Calculations on Al0.67Sc0.33N, layered hexagonal, buckling suppressed by constraint, La dopant on 16.7% of cation sites (unstressed, disorder represented by a single Al24Sc16La8N48 quasirandom cell) with r²SCAN+rVV10 (remark: not checked against measurements) yield an a of 3.614 angstrom and a lattice parameter c of 4.509 angstrom.

With optB88-vdW//rev-vdW-DF2, we obtain for H adatom on the Mo(321) surface with an initial O areal density of 10.8 nm⁻² (surface cell area 1.11 nm²) (remark: the same calculation in rev-vdW-DF2 missed its lab check on clean surfaces) an energy of formation from H2(g) of -0.79 eV and a ΔE_ads relative to the clean surface (positive = weaker adsorption) of -0.03 eV.

With binary-encounter-Bethe (BEB) theory on Hartree-Fock orbitals with an ωB97M-V threshold, we obtain for gaseous RuOBr4 (name: tetrabromooxoruthenium) (remark: not checked against measurements; Hartree-Fock's electronic state may differ from DFT's) a maximum total electron-impact ionization cross section of 19.8 Å² and an electron energy E_max at peak ionization cross section of 70 eV.

With HISS, we obtain for an O-site vacancy (V_O) in zircon-type HfSiO4 (total magnetic moment 0 μB for q = 0 and 1 μB for q = -1) (remark: one charge is never the lowest (negative U); such values missed their lab check) an emission linewidth at 0 K for hole capture by the -1 charge state of 0.54 eV.

With ωB97M-V without VV10//ωB97X-D3(BJ), we obtain for gaseous SbH2Et (name: ethyldihydridoantimony) a dipole moment of 0.88 D.

With r²SCAN+rVV10, we obtain for an O atom (in O2; bonded to O, and to 2 Hf of the surface; O-O 1.40 Å, O-surface Hf 2.23 to 2.67 Å) of reacted O3 (split into O2 (on Hf) and O (on Hf and O)) on bare monoclinic HfO2(001) (coverage 0.95 per nm²) (remark: the surface is metastable, as it has a lower form; other products may be lower) a height h above the top non-H atom of the adsorbate-free slab of -0.4 angstrom.

With PBE0-D3(BJ)//ωB97X-D3(BJ), we obtain for the SbCl⁻ + F dissociation channel of electron attachment to an isolated SbFCl molecule (remark: not checked against measurements) a reaction threshold energy from thermochemistry at 0 K of 2.76 eV.

Calculations on a Ga atom (bonded to 4 O; 2.58 Å from the defect) at interstitial H (charge -1; as a hydroxyl; nearest metals Ga at 2.3 Å, Ga at 2.5 Å, Ga at 2.6 Å, Ga at 2.9 Å and Ga at 3.2 Å) in amorphous-phase Ga2O3 with HSE06 on r²SCAN geometries (remark: such values missed their lab check; a learned potential made the glass; metals trap two of the electrons, and in HSE06 such forms are almost never as stable as charge +1; includes a lasting rearrangement of the glass) yield a gallium-71 quadrupolar coupling C_Q of 25.5 MHz.

With r²SCAN+rVV10//rev-vdW-DF2, we obtain for the reaction CH3C(C)CHC(CH2)CH3* → CH3C(C)CHC(CH)CH3* + H* on Ru(0001) (remark: the same calculation in rev-vdW-DF2 missed its lab check) an activation barrier relative to the adsorbed reactant of 0.26 eV.

Calculations on the gas-phase dissociation AsH(SiH3)⁻ → As(SiH3)⁻ + H with ωB97M-V//ωB97X-D3(BJ) (remark: not checked against measurements) yield an energy of dissociation at 0 K of 3.07 eV.

Calculations on gaseous BH2(OSiMe3) (name: (trimethylsiloxy)borane) with PBE0-D3(BJ)//ωB97X-D3(BJ) (remark: not checked against measurements) yield an ionisation energy (vertical) of 9.92 eV and an ionization energy (adiabatic) of 9.33 eV.

With rev-vdW-DF2//r²SCAN+rVV10, we obtain for the reaction AsH3(g) + Cl* → AsH2* + HCl(g) (exchange with a surface group; the two bonds swap partners) at a surface Si atom on Cl-covered Si(111) (1.15 nm² cell) (remark: not checked against measurements) an E_ads before reaction (negative = bound) of -0.15 eV, a net energy change from isolated reactants to isolated products of 0.33 eV, an E(adsorbed products before desorption) − E(separated reactants) of 0.16 eV and a desorption energy of the gas-phase product of 0.17 eV.

Calculations on chlorine at a Σ = 27 (115)[1-10] symmetrical tilt boundary in an fcc copper bicrystal (energetically preferred site, 1.00 nm² of boundary area per solute atom) with DFT (r2SCAN) yield a closest Cl-Cu separation at the solute atom of 2.50 angstrom, a net Bader charge of the Cl solute of -0.62 e and a V_Voronoi of the Cl solute of 13.5 Å³.

Calculations on the reaction of HF with SiF3–GeH3 (model compound for SiGe) that cleaves the Si–Ge linkage in aqueous solution (3 additional explicit H₂O, etchant at 1 mol L⁻¹, associative reaction path) with ωB97M-V/SMD//B3LYP-D4 (remark: this method missed its lab check) yield an electronic energy of the post-reactive complex measured from the reactants at infinite separation of -140.0 kJ/mol.

With ωB97M-V//ωB97X-D3(BJ), we obtain for the production of CF3⁻ plus MoCl5 by dissociative attachment of a free electron to vapor-phase Mo(CF3)Cl5 (remark: not checked against measurements; far from the other functionals) a reaction threshold energy from thermochemistry at 0 K of -1.56 eV.

Calculations on a Zn atom (bonded to 4 O; 2.90 Å from the defect) at interstitial H (charge -1; as H on metal; nearest metals Zn at 1.7 Å, In at 2.0 Å, Ga at 2.9 Å, Zn at 2.9 Å and Zn at 3.2 Å) in amorphous In-Ga-Zn oxide (In:Ga:Zn = 3:1:2) with HSE06 on r²SCAN geometries (remark: such values missed their lab check; a learned potential made the glass; usually not the lowest form at this charge) yield a nuclear quadrupole coupling constant C_Q of ⁶⁷Zn of -20.4 MHz.

Calculations on the reaction Mg-O + HF → Mg-F + H-O of one molecule with one Mg-O bond in vitreous MgSiO3 (at one 2.02 Å bond picked for a low product, with the attacked Mg bonded to 5 O, and the leaving O to 1 Si and 2 Mg at angles of 91° and 137° to the bond) with r²SCAN+rVV10 (remark: this method missed its lab check on reaction energies; a learned potential made the glass; other bonds change too; the search is unsure in glasses with a metal; counted from a lower form of the glass) yield a ΔrG at 25 °C and gas partial pressures of 1 bar each of -1.26 eV, a ΔrG at 400 °C and gas partial pressures of 1 bar each of -0.69 eV and a ΔrG at 900 °C and gas partial pressures of 1 bar each of 0.05 eV.

Calculations on a Ga atom (neighbours O at 1.85, 1.87, 1.87 and 1.91 Å; H at 2.02 Å; nearest metal Ga at 3.07 Å; 2.02 Å from the defect) at interstitial H (charge 0; as H on metal; nearest metals Ga at 2.0 Å, Ga at 2.4 Å, Ga at 2.9 Å, Ga at 3.0 Å and Ga at 3.0 Å) in amorphous oxide of Ga and Zn in the atomic ratio 5:1 with HSE06 on r²SCAN geometries (remark: a learned potential made the glass; this method's Ga and In couplings were 30 to 70% too small in two measured radicals; the isotropic part lacks core polarization; this form is never the stable one in HSE06) yield a Ga-69 isotropic HFCC of -64.5 MHz, a ⁶⁹Ga principal HFCC (smallest in magnitude) of -38.1 MHz, an intermediate-magnitude principal value of the ⁶⁹Ga hyperfine tensor of -76.4 MHz and a largest-magnitude principal component of the gallium-69 hyperfine interaction of -78.9 MHz.

Calculations on N on O's site in amorphous In-Ga-Zn oxide (In:Ga:Zn = 4:2:3) (at an O site originally bonded to Ga at 1.85 Å, In at 2.09 Å, In at 2.14 Å, Fermi level at the conduction band minimum, against ½N2 and ½O2) with hybrid DFT (HSE06) (remark: a learned potential made the glass; not checked against measurements, and a related check on crystals missed; one site in one model; includes a lasting rearrangement of the glass) yield a ΔEf (charge -1) of 4.24 eV.

Calculations on N_O in amorphous In-Ga-Zn-O (In:Ga:Zn = 2:3:1) (in place of an O atom that was bonded to Ga at 1.81 and 1.87 Å and In at 2.25 Å, Fermi level at the bottom of the conduction band, with 1/2 N2 and 1/2 O2 as references) with hybrid DFT (HSE06) (remark: a learned potential made the glass; not checked against measurements, and a related check on crystals missed; one site in one model) yield a ΔEf (charge +1) of 5.67 eV and a ΔEf (charge -1) of 3.32 eV.

Calculations on an O atom (bonded to 2 In and 1 Ga; 3.21 Å from the defect) at interstitial H (charge +1; as a hydroxyl; nearest metals In at 2.6 Å, In at 2.6 Å, Ga at 2.8 Å, In at 2.8 Å and In at 3.2 Å) in amorphous oxide of In and Ga in the atomic ratio 3:1 with DFT (r2SCAN) (remark: such values missed their lab check; a learned potential made the glass; includes a lasting rearrangement of the glass) yield a ¹⁷O quadrupole coupling constant (C_Q) of 5.42 MHz and a quadrupolar asymmetry of 0.34.

With RPBE//rev-vdW-DF2, we obtain for the reaction IrF6(g) + 3/2 N2H4(g) → Ir(s) + 3/2 N2(g) + 6 HF(g) (remark: this method missed its lab check, putting depositions too far uphill) a ZPE-uncorrected reaction energy (electronic energies only) of -6.57 eV, a Gibbs free energy change at 200 °C for gaseous reactants and products each at 1 bar of -10.28 eV, a Gibbs free energy change at 300 °C for gaseous reactants and products each at 1 bar of -10.97 eV and a Gibbs free energy change at 400 °C for gaseous reactants and products each at 1 bar of -11.68 eV.

Calculations on TiO2 in the rutile structure with Al on 1 of the Ti sites and F on 1 of the O sites in 8 formula units (single-domain epitaxial (110) film at 0 K, biaxial strain of -2%, fixed cell, most stable of the arrangements tested, Cm phase, ideal rutile frame with a ≤ b) with r²SCAN+rVV10 with PBEsol's Born charges and ε∞ (remark: this method missed its lab check; the cell is polar, so this may be a frozen ferroelectric's response; undoped rutile TiO2 comes out much too soft) yield an isotropic average of the static dielectric tensor of 57.2, a total (electronic + ionic) out-of-plane dielectric constant of 86.4, a static κ along the a axis of 60.6, a static permittivity in the b direction of 60.6 and a c-axis static dielectric constant of 50.3.

With ωB97M-V without VV10//ωB97X-D3(BJ), we obtain for gaseous GeBrI (name: bromoiodogermylene) (remark: not checked against measurements) a static isotropic electronic polarizability α_iso of 13.7 Å³.